[r2SCAN with semicore states] a-InZnO (In:Zn = 2:1), O atom (bonded to 3 In and 1 Zn at 1.99 to 2.23 Å), melt-quench model no. 8, without defects (remark: such values missed their lab check; a learned potential made the glass; the sign means little, as η is near 1): ¹⁷O quadrupolar coupling constant C_Q = -2.52 MHz
[LAK on r2SCAN geometries] amorphous mixed oxide of indium, gallium and zinc in the atomic proportions 3:2:1, In atom (bonded to 6 O at 2.10 to 2.29 Å), melt-quench model no. 3, without defects (remark: such values missed their lab check, which had only other elements; a learned potential made the glass): ¹¹⁵In NMR quadrupolar coupling parameter C_Q = -166 MHz